PBEsol gives the point defect Pb<sub>Mg</sub> in intermetallic MgFe<sub>2</sub> (space group Fd-3m) (site fraction 1/8) a lattice constant a of 6.816 Å, a mean distance from the doped site to its 16 nearest neighbours of 2.882 Å and a change in volume per atom of 2.599 %. r2SCAN gives the point defect Sb<sub>Te</sub> in HNa<sub>3</sub>Te (space group Pm-3m) (site fraction 1/8) a lattice constant a of 4.729 Å, a mean distance from the doped site to its 12 nearest neighbours of 3.358 Å and a change in volume per atom of 0.424 %. HSE06 gives the point defect Bi<sub>S</sub> (5-fold site) in barium trisulfide (BaS<sub>3</sub>) (space group Aea2) (site fraction 1/24) a lattice constant a of 7.257 Å, a lattice constant b of 8.373 Å, a lattice constant c of 7.737 Å, a mean distance from the doped site to its 2 nearest neighbours of 2.490 Å and a change in volume per atom of 1.653 %. PBEsol gives a (10-10) film of Hf6ZnSn2 (about 13 Å thick (on the ordered crystal's own axes)) a lattice constant a of 3.700 Å, a lattice constant b of 7.629 Å, a mean distance to the nearest neighbour of 2.805 Å and a height between the outermost atoms of 11.34 Å. rev-vdW-DF2 predicts that Sb2SeTe2 (space group P2/m) has a lattice constant a of 7.304 Å, a lattice constant b of 4.225 Å, a lattice constant c of 10.35 Å, a density of 6.143 g/cm³, a mean distance to the nearest neighbour of 2.932 Å and a β of the conventional cell of 102.1 °. r2SCAN predicts that the point defect Ca<sub>Mg</sub> (site 1 of 5) in intermetallic Mg<sub>12</sub>PdIn<sub>3</sub> (space group P4/mmm) (4.17% Ca doping) has a lattice constant a of 4.403 Å, a lattice constant c of 17.74 Å, a mean distance from the doped site to its 12 nearest neighbours of 3.103 Å and a change in volume per atom of 2.013 %. r2SCAN gives SnGeSi (space group I-4m2) a lattice constant a of 4.158 Å and a lattice constant c of 17.76 Å. r2SCAN gives As substituting for Ge in Sc5Ge2Te2 (space group Cmce) (1 in 8) a lattice constant a of 14.29 Å, a lattice constant b of 7.412 Å, a lattice constant c of 7.427 Å, a mean distance from the doped site to its 9 nearest neighbours of 2.848 Å and a change in volume per atom of -0.181 %. r2SCAN gives the point defect C<sub>N</sub> (next to 6 Sc) in ZrSc<sub>3</sub>N<sub>4</sub> (zirconium scandium nitride) (space group Pm-3m) (site fraction 1/16) a lattice constant a of 4.535 Å, a mean distance from the doped site to its 6 nearest neighbours of 2.263 Å and a change in volume per atom of 0.688 %. PBEsol gives intermetallic Ni<sub>3</sub>Cu<sub>4</sub> (space group C2/m) a lattice constant a of 8.263 Å, a lattice constant b of 2.479 Å, a lattice constant c of 7.458 Å, a density of 9.402 g/cm³, a mean distance to the nearest neighbour of 2.459 Å and a β of the conventional cell of 95.89 °. r2SCAN predicts that Mn<sub>8</sub>Ge (manganese germanide) (space group I4/mmm) has a lattice constant a of 7.454 Å, a lattice constant c of 3.509 Å, a density of 8.724 g/cm³, a mean distance to the nearest neighbour of 2.357 Å and a mean distance from Ge to its 12 nearest neighbours of 2.562 Å. r2SCAN predicts that the point defect Sb<sub>Te</sub> in ordered PbSe<sub>0.5</sub>Te<sub>0.5</sub> (space group Pmmn) (site fraction 1/8) has a lattice constant a of 4.405 Å, a lattice constant b of 7.689 Å, a lattice constant c of 7.634 Å, a mean distance from the doped site to its 6 nearest neighbours of 3.169 Å and a change in volume per atom of -0.818 %.